DFT results

trigonal Sr2Li4SbTe2Br (No. 156) was studied in r2SCAN+rVV10, where its ρ equals 3.85 g/cm^3, its E_compound − E_competing phases equals 121 meV per atom and its cohesive energy (E_coh) equals 3.30 eV per atom.